DFT results

PBEsol predicts that a (112̄0)-oriented KLi₂AcBi₂ surface (space group No. 164) (4.9 Å thick film) has an ionization potential of 3.38 eV.
PBEsol predicts that C substituting for N (site 5 of 8) in ZnN6 (space group P1) (1 in 24) (remark: doubtful: it relaxed to a cell whose proportions differ from the given one's by over 8%) has a net spin moment of the cell of 1 μB and a largest spin moment on one atom of 0.261 μB.
HSE06 gives Mo2Ir3Pt3 (space group Pm) a calculated band gap of 0.00 eV.
MACE-MPA-0+D3(BJ) (machine-learned potential) gives KRb₃Cu₂Au₂Cl₄Br₈ (space group No. 115) (remark: doubtful: the cell and its end members may not have kept one structure) an energy of mixing from Rb2CuAuCl2Br4 and K2CuAuCl2Br4 in the I4/mmm structure of 0.158 meV/atom.
HSEsol gives Ti substituting for As in a sheet of InAsS3 (1 in 4) (remark: doubtful) an electron affinity of 4.92 eV.
HSE06 predicts that BeZn₃Se₄ (space group No. 121) has a volume of 21.4 Å³/atom.
r2SCAN+rVV10 gives nickel replacing gallium (site 2 of 2) in CdGa₄O₇ (space group No. 15) (substituted fraction x = 1/8) a calculated widest gap near the Fermi level of 1.444 eV and a calculated gap between filled and empty levels of 1.444 eV.
EV93 predicts that a (101̄0)-oriented GaAl₂As₃ surface (space group No. 186) (3.5 Å thick film) has a calculated band gap of 2.34 eV.